## SrY4Al5 [P4/mmm]
r²SCAN results
remark: metallic, and in good metals electrons carry most of the heat
B/G: 1.67
compressional wave velocity: 5.08 km s⁻¹
transverse speed of sound: 2.93 km s⁻¹
mean acoustic wave velocity: 3.25 km s⁻¹
Debye temperature: 333 K
κ_min: 0.72 W/mK

## Sr2Ag3ZnAl4 [P-4m2]
r²SCAN results
ε_2^inter(3 eV): 5.4
ε_2^inter(5 eV): 3.9

## Sc3Pd2AuIn3 [P-62m]
r²SCAN results
ε_2^inter(3 eV): 13
ε_2^inter(5 eV): 7.9

## Tl3LaSc2Te6 [C2/m]
r²SCAN+rVV10 results
average Bader volume of Tl: 31.8 Å^3
average Bader volume of La: 23.3 Å^3
average Bader volume of Sc: 12.3 Å^3
average Bader volume of Te: 42.5 Å^3

## K3CdMn2F9 [P-3m1]
r²SCAN+U results
hole eff. mass (ab plane): 16 mₑ

## 1T-Nb2CS2 [P-3m1]
r²SCAN+rVV10 results
worst-axis resistivity scaling figure of merit ρ_0 × λ: 183 ×10⁻¹⁶ Ω m²

## C2H5N9O [P21/c]
r²SCAN+rVV10 results
E(VB) − E(VB−1): 0.00 eV

## CrMn [Pm-3m]
r²SCAN results
reflectance dip wavelength: 580 nm
dip reflectance: 35 %

## Ba2Pt2Cu [Immm]
r²SCAN results
elastic shear modulus: 23.2 GPa
modulus of elasticity: 62.0 GPa
ν: 0.33
calculated density: 9.63 g/cm3
bulk modulus (K): 61.9 GPa
universal anisotropy index A^U: 0.55

## Ca2RhPt3Sn4 [P-4m2], Mössbauer signal from 119Sn nuclei
r²SCAN results
average isomer shift relative to CaSnO3 or SnO2: 1.62 mm/s

## TaNb2Mo [I4/mmm]
r²SCAN results
elastic shear modulus: 45.4 GPa
modulus of elasticity: 127 GPa
ν: 0.39
calculated density: 11.1 g/cm3
bulk modulus (K): 201 GPa
universal anisotropy index A^U: 0.84

## CaSeO4 (calcium selenate) [Cmcm]
r²SCAN results
second-order elastic constant C44: 39.3 GPa
second-order elastic constant C55: 8.8 GPa
second-order elastic constant C66: 25.8 GPa